uncoated wurtzite-phase ZnO (10-10), ordered monolayer of the alcohol C18H38O (R-OH → RO* + H*, R = octadecyl, H* on a surface anion), molecules packed at 2.98 per nm², 1 to a cell
functional: r2SCAN+rVV10 on rev-vdW-DF2 geometries
remark: this kind of calculation missed its lab check; such changes were mostly too negative
work function change upon coating (vacuum level shift, no band bending): -0.72 eV

GeSe2 in the amorphous state, reaction Se-Se + H2 → Se-H + H-Se of one molecule with one Se-Se bond, chosen typical bond 2.34 Å, attacked Se 1×Se + 1×Ge, leaving Se 1×Se + 1×Ge at 102° to the bond
functional: transition-state theory on r2SCAN+rVV10
remark: not checked against measurements; a learned potential made the glass; other bonds change too; no tunnelling or back reaction
log10 of the pre-exponential factor in s⁻¹ at 900 °C, including the zero-point contribution: 12.4

reaction Rh(hfac)(CO)2* → Rh(CO)2* + hfac* on Rh(211) precovered with 10.1 H per nm², 1.78 nm² cell, hfac: hexafluoroacetylacetonate
functional: r2SCAN+rVV10//rev-vdW-DF2
remark: the same calculation in rev-vdW-DF2 missed its lab check on clean surfaces' barriers; the barrier may be far too high, as the path may not begin at the reactant's lowest pose; DFT didn't follow the whole path; the slab's lower magnetic state isn't used; it binds differently on the clean surface; the clean surface's value is doubtful
coverage-induced shift of the transition-state energy from its clean-surface value, both relative to the gas phase: 1.42 eV

amorphous In-Ga-Zn oxide (In:Ga:Zn = 1:2:1), In atom (bonded to 6 O at 2.11 to 2.32 Å), defect-free, quenched sample 6
functional: LAK on r2SCAN geometries
remark: such values missed their lab check, which had only other elements; a learned potential made the glass
¹¹⁵In quadrupolar coupling constant C_Q: -209 MHz

α-Al2O3 (R-3c), Ir on Al's site, charge -1, spin 1/2, about C1 symmetry, nucleus: O with 4 Al at 1.80 to 2.02 Å, 4.3 Å from the atom with the most spin
functional: r2SCAN on HSE06 geometries
remark: in a test radical the isotropic part was over 25% off the all-electron value
¹⁷O Fermi contact term: -6.93 MHz
axial component of the ¹⁷O hyperfine tensor, (A∥ − A_iso)/2: -0.79 MHz

hexagonal 2H-MoS2 (P63/mmc) with S sites 2.08% occupied by Se (7.7×10²⁰ dopants/cm³), ordered uncharged dopants in a bulk layered crystal, r2SCAN+rVV10-optimized lattice of the undoped material, spin-orbit effects ignored
functional: LAK on r2SCAN+rVV10 geometries
remark: not checked against measurements
VBM shift upon doping, with host-core alignment: -0.001 eV
spectral weight retained by the valence band edge: 100 %
atom-projected weight of Se at the valence band edge E_V: 0.5 %
CBM energy of the doped crystal relative to the pristine CBM, after alignment at the host cores: -0.009 eV
Bloch character retained by the conduction band edge: 99 %
Se character at the bottom of the conduction band: 1.0 %

Si-N bond-breaking reaction in wet etching of silicon nitride by aqueous F⁻ (cluster model SiF3-N(SiH3)2), associative path, 1 extra explicit water, 1 M etchant
functional: ωB97M-V/SMD//B3LYP-D4
remark: this method missed its lab check; with so few waters the separated reactants lie too high, so the etchant seems too reactive
electronic energy of the reactant complex relative to the isolated reactants: -11.6 kJ/mol
electronic energy ΔE of the first TS (formation of the silicon-fluorine bond) with the isolated reactants as zero: -11.3 kJ/mol
first-intermediate (adduct) electronic energy relative to the free reactants: -129.8 kJ/mol
electronic energy of TS2 (Si–O bond formation) relative to separated reactants: -103.4 kJ/mol
E_el(INT2, adduct) − E_el(separated reactants): -112.1 kJ/mol
electronic energy of TS3 (H transfer) relative to the separated reactants: -60.8 kJ/mol

monoclinic HfO2 (P21/c), La on Hf's site next to Sn on Hf's site, charge 0, spin 1/2, about C1 symmetry
functional: PBEsol on HSE06 geometries
total hafnium spin population: -0.01 electrons
total lanthanum spin population: 0.02 electrons
total oxygen spin population: 1.00 electrons
total tin spin population: 0.00 electrons

calcium and tin co-doped AlN, rocksalt phase, at 8.33% and 8.33% of the cation sites, respectively, cell and ions relaxed to zero stress, single Al40Ca4Sn4N48 SQS cell
functional: DFT (r2SCAN)
remark: the same calculation in r2SCAN+rVV10 missed its lab check
energy above the wurtzite phase: 380.5 meV per formula unit

formation of [WO2(C6H5O)(OH)2]⁻ from [WO3(OH)]⁻ and C6H6O in water, ligand, in any protonation state: phenolate
functional: ωB97M-V/SMD//B3LYP-D4 with 12 explicit outer waters plus a DLPNO-CCSD(T) correction found without them
remark: not checked against measurements, and ωB97M-V/SMD's mean absolute error on binding constants is 2.5 log units
common logarithm of the reaction equilibrium constant at 25 °C: -2.2

MoSi2 (#139), cleavage fracture on a (001) plane decorated with W_Mo substitutional defects, C11b-type structure, W coverage 2.44 nm⁻² (1 per 4 in-plane primitive cells), neutral supercell, cut across a 1.33 Å interplanar gap, both faces Si-terminated
functional: DFT (r2SCAN)
remark: not checked against measurements
E_seg per W atom (bulk → relaxed cleavage surface, negative values weaken cohesion): 0.15 eV
relative change in relaxed cleavage energy compared with the pristine crystal: 1.2 %
ideal work of separation to form two relaxed surfaces: 4.99 J m⁻²

the aqueous cleavage of the Si-N bond of Si(NH2)F2-N(SiH3)2 (a cluster model of silicon nitride) by two HF, 3 further explicit waters, etchant at 1 mol/L, its parts already together, associative path
functional: ωB97M-V/SMD//B3LYP-D4
remark: this method missed its lab check
electronic energy of TS4 (Si–N bond cleavage) relative to the separated reactants: -143.6 kJ/mol
E_el(product complex) − E_el(separated reactants): -196.2 kJ/mol

Ga-Zn-O in the amorphous phase (Ga:Zn at. ratio 2:1), O atom (bonded to 2 Ga and 1 Zn; 2.95 Å from the defect) at interstitial H (charge -1; as H on metal; nearest metals Ga at 1.5 Å, Ga at 2.6 Å, Ga at 2.8 Å, Ga at 3.1 Å and Zn at 3.1 Å)
functional: DFT (r2SCAN)
remark: such values missed their lab check; a learned potential made the glass; usually not the lowest form at this charge; includes a lasting rearrangement of the glass
¹⁷O QCC (C_Q): 5.57 MHz
asymmetry parameter η of the electric field gradient tensor: 0.31

vapor-phase conversion of ReF6 and CH3 into ReF5 and CH3F by an abstraction mechanism
functional: CCSD(T)//ωB97X-D3(BJ)
remark: the same calculation in ωB97M-V missed its lab check on transition metals' reaction enthalpies; strong spin-orbit coupling is left out
ΔH_rxn at 298 K: -94.8 kJ/mol

clean Ru(0001) surface, band of the W-Cl stretch of Cl bonded to Ru and W (one mode per cell) at the reacting site after the step WCl4* → WCl3* + Cl* (earlier: WCl5 dissociates at its bond to Cl), cell covering 1.0 square nanometres
functional: rev-vdW-DF2
remark: not checked against measurements; the product may have lower forms
integrated IR absorption intensity per cell, polarised along the surface normal: 1.7 km/mol

cubic rocksalt (B1) AlN with 4.17% neodymium substitution on the cation sublattice, cell and ions relaxed to zero stress, single Al46Nd2N48 SQS cell
functional: r2SCAN+rVV10
effective coordination number of aluminum: 5.8
d_mean(Al), bond length: 2.035 Å
effective coordination number of neodymium: 6.0
d_mean(Nd), bond length: 2.267 Å
effective coordination number of nitrogen: 5.8
d_mean(N), bond length: 2.040 Å

W_n (n = 2) on an α-cristobalite SiO2(101) slab with 4.9 surface Si-H bonds per nm², most stable 3D or vertical isomer
functional: r2SCAN+rVV10
shortest W-W distance in the cluster: 2.11 Å
nearest-neighbour distance to surface H: 2.01 Å
cluster net charge from Bader analysis: 0.16 e
cluster-projected net spin moment, Hirshfeld scheme: 0.5 μ_B
E_adh, frozen free-cluster reference (positive = bound): 0.79 eV

Ti (#194), beryllium on a titanium site at an I2-type (0001) stacking fault
functional: PBEsol on r2SCAN geometries
remark: not checked against measurements
segregation energy at the site closest to the fault plane (negative = bound): -0.097 eV
segregation energy at the lowest-energy site near the fault (negative = bound): -0.098 eV

freestanding HfO2 membrane with (001) faces and 6 cation layers, derived from the antipolar orthorhombic Pbca polymorph, indexed with a = 10.0 Å, b = 5.2 Å, c = 5.0 Å, clean slab, 2 Hf replaced by Al in the middle layers, with 1 O vacancy, per 52 Å² cell
functional: r2SCAN+rVV10
remark: not checked against measurements; the doped film is only metastable
solution energy relative to corundum and monoclinic HfO2: 1.473 eV per Al
size of the change in the vacuum-level discontinuity caused by doping: 0.42 eV

polar orthorhombic Hf0.5Zr0.5O2 with Ce substituting for 12.5% of the cations, (001) film, in-plane biaxial strain +2%, a single quasi-random Hf14Zr14Ce4O64 configuration, best (lowest) unconstrained path found for reversing P in 32 f.u.
functional: r2SCAN+rVV10
remark: not checked against measurements; the path passes a structure below both polar states
polarisation switching barrier: 13.0 meV per formula unit

Sn-O hydrolysis step in acidic wet etching of SnO (modeled by the Sn(OH)-OSnOH cluster) with aqueous H3O⁺, explicit solvation by 3 extra waters, 1 molar etchant, hydrolytic mechanism
functional: ωB97M-V/C-PCM//B3LYP-D4
remark: this method missed its lab check; includes the metal's uptake of water; the metal may hold too few waters; forms with a further bridge, which can be much lower, were left out
Gibbs energy change ΔG for forming the prereaction complex from the separated reactants at 25 °C: -125.0 kJ/mol
Gibbs free energy change from the separated reactants to the product complex at 25 °C: -108.6 kJ/mol

Hf0.5Zr0.5O2:(La,H) in the polar Pca2₁ phase, 3.12% cation-site La and 1.56% anion-site H, zero external stress, single Zr16Hf15LaO63H SQS cell, concerted ferroelectric switching via tetragonal geometry
functional: DFT (r2SCAN)
remark: not checked against measurements
polarisation switching barrier: 61.4 meV per formula unit
ΔE(reversed − initial), same dopant site occupancy: 13.4 meV per formula unit
spontaneous polarization P_s (half the switched charge along c): 49.3 μC cm⁻²

O-vacancy defect with SH added, near the a-HfO2/a-In2O3 heterointerface, in the amorphous In2O3, 0.6 Å away from interface 1
functional: hybrid DFT (HSE06)
remark: one site in one model; a metastable level; the glass itself may hold the carrier; the passivant doesn't stay bonded at the defect; includes a wider rearrangement of the stack; its depth differs with its charge; this method missed its lab check
E_t − E_v (+4/+3), a-In2O3: 0.55 eV

reaction Ir(MeCp)(cod)* → Ir(cod)* + (MeCp)* on Ir(211) precovered with 5.5 H per nm², 1.82 nm² cell, cod: 1,5-cyclooctadiene
functional: rev-vdW-DF2
remark: this method missed its lab check on clean surfaces' barriers; an adsorbate's ring lies on the surface, and has nearly left its metal
reaction barrier measured from the adsorbed reactant: 0.00 eV